Simulation summary

Al2Ca2H2O8Si [I-42m] was studied in r2SCAN, where its net moment equals 0.00 μB/atom.

O5WZn2 [P2_12_12] was studied in r2SCAN, where its net moment equals 0.00 μB/atom.

Within PBEsol, HfNbO4 [I4_1md] is found to have a net moment of 0.17 μB/atom.

Within r2SCAN+rVV10, Au2CoTe5 [C2/c] is found to have a net moment of 0.00 μB/atom.